First-principles data

| Formula | Space group | Theory | Result |
|---|---|---|---|
| K4SnSb2F14 | P-1 | DFT (r2SCAN) | B/G ratio 2.12; longitudinal wave speed cL 3.44 km s⁻¹; transverse sound velocity 1.85 km s⁻¹; mean sound velocity vm 2.07 km s⁻¹; Debye temperature 243 K; κ_min 0.62 W/mK |
| CrCo₄Al₅ | P4/mmm | DFT (r2SCAN) | C11 306 GPa; C12 72.2 GPa; C13 107 GPa; C33 187 GPa; C44 147 GPa; C66 130 GPa |
| Mn₆AlP₄ | P6̄m2 | DFT (r2SCAN) | d ln M/d ln V 1.55; inverse volume compressibility 112 GPa |
| Cd₂As₂PI | C2/c | r²SCAN+rVV10 | 4d-projected electron count per Cd site in the occupied bands 10; occupied Cd 4d band center relative to the valence band maximum -8.58 eV; 4s-projected electron count per As site in the occupied bands 1.7; occupied As 4s band center relative to the valence band maximum -10.63 eV; 4p-projected electron count per As site in the occupied bands 3.7; 3p-projected electron count per P site in the occupied bands 3.8 |
| V₄Ni₂C | Fd3̄m | DFT (r2SCAN) | magnetic moment per atom 0.00 μ_B/atom |
| Er₂HfS₅ | Pnma | r²SCAN shifted to the HSE06 gap | a-axis refractive index at 589 nm 2.96; refractive index at 589 nm for light polarized along b 3.03; real part of the refractive index for E ∥ c at 589 nm 2.97 |
| ordered RhSn₀.₅Ge₀.₅ | P2₁/c | DFT (r2SCAN) | DOS at EF 0.43 per eV per atom |
| Ca₂ZnAsP | Cmc2₁ | DFT (r2SCAN) | 3p-projected electron count per P site in the occupied bands 4.9; occupied P 3p band center relative to the valence band maximum -2.02 eV |
| C₁₃H₉Cl₂N₅OS₂ | P1̄ | r²SCAN+rVV10 | density-of-states mass of conduction electrons 8.4 m_e; Nc at room temperature 6.1e+20 per cm³; energy distance from the lowest conduction band to the next 0.19 eV; valence-band hole effective mass 33 m_e; density-of-states mass md* for holes 11 m_e; effective density of states for holes at room temperature 8.9e+20 per cm³ |
| Fe₂Co₃ | I4/mmm | DFT (r2SCAN) | 3d-projected electron count per Fe site in the occupied bands 6.7; EF-referenced center of mass of the occupied Fe 3d partial DOS -3.35 eV; 3d-projected electron count per Co site in the occupied bands 7.8; EF-referenced center of mass of the occupied Co 3d partial DOS -2.91 eV |
| K₃PbNp₃S₈ | R3̄m | r²SCAN+rVV10 | formation energy per atom -1.67 eV atom⁻¹ |
| Mn₂IrS₆ | P1̄ | r²SCAN+rVV10 | shear modulus 24.5 GPa; E 61.6 GPa; ν 0.26; density 4.91 g/cm3; inverse volume compressibility 32.1 GPa; universal anisotropy index A^U 6.3 |